Q: What does DFT (LDA) give for MgCaZn3O5 [#44]?
A: The electron effective mass is 0.27 m_e.

Task: estimate the DFT-r2SCAN result for Li4Sr3SnPbN6 [Cm].
Answer: electron effective mass 0.26 m_e

Task: estimate the DFT-PBEsol result for Tl2SBr2Cl4 [#139].
Answer: electron effective mass 0.43 m_e

Task: estimate the DFT-PBEsol result for In2GaAl2P5 [#119] (remark: doubtful).
Answer: electron effective mass 0.26 m_e

Task: estimate the r2SCAN+rVV10 result for Pb2Mn2S3Te [#6] (remark: not the ground state; doubtful).
Answer: electron effective mass 0.93 m_e

Q: What does DFT-PBEsol give for Ga7P2As5 [#160]?
A: The electron effective mass is 0.05 m_e.

Task: estimate the r2SCAN+SOC result for Rb2SnH6 [#225].
Answer: electron effective mass 0.41 m_e

Q: What does DFT-r2SCAN give for Mg2Cd4SeSTe4 [#5]?
A: The electron effective mass is 0.12 m_e.

Task: estimate the PBEsol+D3 result for Cd2AsBr [I-42d].
Answer: electron effective mass 0.07 m_e

Task: estimate the DFT-PBEsol result for Ca2As3PN8 [#1].
Answer: electron effective mass 0.45 m_e

Task: estimate the TASK result for Sr4ZnCuO6 [#12] (remark: doubtful).
Answer: electron effective mass 3.06 m_e

Task: estimate the DFT-r2SCAN result for RbMgAuSe2 [#67].
Answer: electron effective mass 0.35 m_e